Calculated properties

Zr$_{2}$CSe MAX phase (No. 194)
functional: LDA (VWN)
density of states within about 0.4 eV of the Fermi level: 0.244 states/eV per atom

monoclinic CuRuRhNiAl$_{4}$ (No. 6), 2/2 superlattice
functional: WC
density of states within about 0.4 eV of the Fermi level: 0.351 states/eV per atom

Co4AgAuZn2 (P2/m), 1 + 1 superlattice
functional: WC
density of states within about 0.4 eV of the Fermi level: 1.019 states/eV per atom
spin polarisation near the Fermi level: -61.63 %
largest spin moment on one atom: 1.498 μB

CuPt-ordered Ga$_{2}$AsSb (No. 160)
functional: PBE
density of states within about 0.4 eV of the Fermi level: 0.055 states/eV per atom

hexagonal WSiC$_{2}$ (No. 186)
functional: LDA
density of states within about 0.4 eV of the Fermi level: 0.394 states/eV per atom

hcp hafnium metal
functional: RPBE
density of states within about 0.4 eV of the Fermi level: 0.927 states/eV per atom

LiSc (P4/mmm), 1 + 1 superlattice
functional: LDA (VWN)
density of states within about 0.4 eV of the Fermi level: 1.312 states/eV per atom

GeSe2 (P-3m1)
functional: PBE+D3
density of states within about 0.4 eV of the Fermi level: 0.305 states/eV per atom